| Formula | Space group | System | Functional | Remark | Result |
|---|---|---|---|---|---|
| HfO2 (amorphous, surface OH: 6.7 nm⁻²) | - | band of the antisymmetric Hf-O stretch of O bonded to two Hf (one mode per cell) at the reacting site after the step O-HfCl3* + H2O → O-HfCl2(OH)* + HCl (earlier: HfCl4 binds at O-H and loses Cl as HCl), simulation cell of 1.2 nm² | r2SCAN+rVV10 | one small patch, and a learned potential made the glass; the product may have lower forms | d_avg of the bonds involved in the stretching mode 1.906 Å; interatomic force constant along the bond axis, from the Cartesian Hessian 23.9 eV/Å² |
| β-Ga2O3 | C2/m | Li on Ga's site next to Zn on Ga's site, charge 0, spin 1/2, on the Ga site with 4 O at a mean 1.84 Å and the Ga site with 4 O at a mean 1.84 Å, about C1 symmetry, nucleus: Ga with 4 O at 1.82 to 1.87 Å, 1.87 Å from the atom with the most spin | PBEsol on HSE06 geometries | the isotropic part lacks core polarization | isotropic hf interaction constant a of ⁶⁹Ga -65.9 MHz; ⁶⁹Ga anisotropic hyperfine parameter b (A∥ = a + 2b) 1.44 MHz |
| normal spinel MgAl2O4 | - | Rh_Mg | DD-RSH-CAM | - | nearest-neighbour Rh–O distance, charge state +3 1.80 Å; rhodium displacement from the lattice site in the +3 charge state 0.00 Å; nearest-neighbour Rh–O distance, charge state +2 1.87 Å; rhodium displacement from the lattice site in the +2 charge state 0.07 Å; nearest-neighbour Rh–O distance, charge state +1 1.99 Å; rhodium displacement from the lattice site in the +1 charge state 0.00 Å |
| F on O's site in a stack of amorphous SiO2 between TaN(001) electrodes with 4.0 more O per nm² | - | 9.2 Å from the electrode's outer plane at interface 1, in the amorphous SiO2, at a site bonded to 2 Si, 8.0×10¹³ per cm² | DFT-HSE06 | one site in one model | q at EF of the electrode 1 e; Bader electron transfer from the defect to the electrode 0.43; F–Si bond length, the shortest bond of the F atom 1.710 Å; Bader charge of the F atom -0.90 e |